{"formula": "Cs2TaNiSe4 (cesium tantalum nickel selenide)", "sg": "No. 15", "xc": "r2SCAN+rVV10", "ΔH_f [eV atom⁻¹]": -1.1}
{"formula": "Pd7Au intermetallic", "sg": "No. 225", "xc": "DFT-r2SCAN", "net spin moment [μB/atom]": 0.3}
{"formula": "Co2Ir", "sg": "Cmcm", "case": "(010) surface, no spin", "xc": "r2SCAN+rVV10", "surface energy σ [J/m2]": 3.0}
{"formula": "Ag3Au2 intermetallic", "sg": "No. 12", "xc": "r2SCAN+rVV10", "cell volume per atom [Å^3/atom]": 17}
{"formula": "ZnSc2O4 spinel", "xc": "r2SCAN+U, scaled to measurement", "E_em(Mn²⁺) from r²SCAN+U [eV]": 2.60}
{"formula": "Ca4LuO(BO3)3", "sg": "Cm", "case": "(010) surface", "xc": "band alignment (HSE06, as a correction to r2SCAN)", "remark": "from the mean of two faces 0.8 eV apart; a learned potential puts a cut that couldn't be used 0.33 J/m² lower", "E_CBM − E_CBM(GaN) at the HSE06 level [eV]": 2.40, "HSE06 hole injection barrier from GaN [eV]": 0.63, "limiting band-offset barrier for carriers from GaN at the most stable face (HSE06) [eV]": 0.63}
{"formula": "arsenic(III) oxide", "sg": "No. 4", "xc": "DFT-HSE06", "calculated energy gap [eV]": 4.6, "measured": "As2O3 (phase not stated): band gap = 4.0 eV (approximate value)"}
{"formula": "Ti7Sn4 intermetallic", "sg": "No. 6", "xc": "DFT-r2SCAN", "volumetric mass density [g cm⁻³]": 6.26, "decomposition energy ΔE_d (compound minus competing phases) [meV atom⁻¹]": 52, "cohesive energy [eV atom⁻¹]": 4.50, "DOS at the Fermi level [per eV per atom]": 0.53}
{"formula": "TlMn4S8 (thallium manganese sulfide)", "sg": "No. 166", "xc": "DFT-r2SCAN", "remark": "the magnetic order is undecided", "net spin moment [μB/atom]": 1.0}
{"formula": "hcp technetium", "sg": "No. 194", "case": "(0001) face", "xc": "DFT-r2SCAN", "work function Φ [eV]": 4.7, "measured": "Tc (P63/mmc): work function = 4.58 eV (polycrystal)"}
{"formula": "HoAgS2 (holmium silver sulfide)", "sg": "No. 156", "xc": "r2SCAN+rVV10", "volumetric mass density [g cm⁻³]": 6.17, "decomposition energy ΔE_d (compound minus competing phases) [meV atom⁻¹]": 18}
{"formula": "Hf6ON", "sg": "No. 148", "case": "(2-1-13) face", "xc": "DFT-r2SCAN", "surface energy σ [J/m2]": 2.0}
{"formula": "LaCu2Si2 (lanthanum copper silicide)", "sg": "No. 139", "xc": "DFT-r2SCAN", "modulus of rigidity [GPa]": 73, "modulus of elasticity in tension [GPa]": 180}
{"formula": "Cu32Cd15ZnO64 (copper cadmium zinc oxide)", "sg": "No. 82", "xc": "r2SCAN+U", "volumetric mass density [g cm⁻³]": 6.73, "decomposition energy ΔE_d (compound minus competing phases) [meV atom⁻¹]": 9}
{"formula": "Ba4Ge2Te5Se3", "sg": "No. 1", "xc": "DFT-r2SCAN", "volumetric mass density [g cm⁻³]": 5.20, "decomposition energy ΔE_d (compound minus competing phases) [meV atom⁻¹]": 12, "cohesive energy [eV atom⁻¹]": 3.88}
{"formula": "CuTe8S7O32", "sg": "No. 1", "xc": "DFT-r2SCAN", "cell volume per atom [Å^3/atom]": 16}
{"formula": "C4S2F12", "sg": "P21/c", "xc": "DFT-r2SCAN", "ε_∞ (r2SCAN)": 2.27}
{"formula": "InAsTe3", "sg": "No. 160", "xc": "r2SCAN+rVV10", "net spin moment [μB/atom]": 0.0}
{"formula": "BaPt3Cu2 intermetallic", "sg": "No. 191", "case": "(11-20) face", "xc": "DFT-r2SCAN", "surface energy σ [J/m2]": 1.5}
{"formula": "Zr3AsO", "sg": "No. 63", "case": "(131) face", "xc": "DFT-r2SCAN", "surface energy σ [J/m2]": 1.4}
{"formula": "CaCu5-type LaCu5", "sg": "No. 191", "case": "(0001) face, slab: large", "xc": "DFT-r2SCAN", "r²SCAN adsorption energy of H2O [eV]": -0.81, "r²SCAN adsorption energy of NH3 [eV]": -0.85, "H2O adsorption energy minus NH3 adsorption energy with the r2SCAN meta-GGA functional [eV]": 0.037}
{"formula": "AgZnGaSe3", "sg": "C2221", "xc": "r2SCAN+rVV10", "modulus of rigidity [GPa]": 21, "modulus of elasticity in tension [GPa]": 57}
{"formula": "α-gallium germanium telluride", "xc": "r2SCAN+rVV10", "volumetric mass density [g cm⁻³]": 5.40, "decomposition energy ΔE_d (compound minus competing phases) [meV atom⁻¹]": -3, "cohesive energy [eV atom⁻¹]": 3.48, "measured": "density = 5.3 g/cm³ (rhombohedral, directly measured, below X-ray density)"}
{"formula": "dicalcium silicide", "sg": "No. 225", "xc": "DFT-r2SCAN", "modulus of rigidity [GPa]": 27, "modulus of elasticity in tension [GPa]": 66}
{"formula": "Ca3Pd4Si4 (calcium palladium silicide)", "sg": "No. 71", "case": "(001) face", "xc": "RPA, on RPBE's structures", "ΔE_H* (RPA) [eV]": -0.22, "CO adsorption energy E_ads calculated within the random-phase approximation (RPA) [eV]": -0.87, "atomic hydrogen adsorption energy minus CO adsorption energy within the random-phase approximation (RPA) [eV]": 0.65}
{"formula": "AlSiCN", "sg": "No. 26", "case": "(010) face", "xc": "DFT-r2SCAN", "IP [eV]": 5.7}
{"formula": "CaPd4As2", "sg": "P42/mnm", "case": "(100) surface", "xc": "DFT-r2SCAN", "surface energy σ [J/m2]": 1.1}
{"formula": "SnGe3", "sg": "P-4m2", "case": "dilute V solute", "xc": "DFT-PBEsol", "ΔH_sol(V) [eV]": 1.95, "V dissolution enthalpy under solute-saturated conditions [eV]": 2.75, "ΔV per V atom [Å^3]": -1.8}
{"formula": "AgScO2", "sg": "P63/mmc", "case": "(20-21) surface", "xc": "DFT-r2SCAN", "remark": "may be polar", "surface energy σ [J/m2]": 1.1}
{"formula": "RbAg4In8", "sg": "I4/mmm", "xc": "DFT-r2SCAN", "cell volume per atom [Å^3/atom]": 24}
{"formula": "Ge2VO6", "sg": "C2/c", "case": "(110) surface", "xc": "r2SCAN+U", "E_ads(H2O) on a metal or metalloid ion [eV]": -0.98, "E_ads(CO) on a metal or metalloid ion [eV]": -0.30, "adsorption energy difference (CO minus H2O) at a metal or metalloid cation site [eV]": 0.68}
{"formula": "Mn5Si (manganese silicide)", "sg": "No. 12", "xc": "DFT-r2SCAN", "cell volume per atom [Å^3/atom]": 14}